scheelite ThGeO₄, at 600 K by DFT (r2SCAN) -> lattice thermal conductivity 4.4 W/(m·K), phonon thermal conductivity of the isotopically pure crystal 4.4 W/(m·K), κ_lat (grain size 100 nm) 3.2 W/(m·K), lattice thermal diffusivity (D_lat) 1.5 mm²/s, ρc_v 2.99 MJ/(m³ K), mode-heat-capacity-weighted average anharmonic linewidth as a percentage of frequency 2.7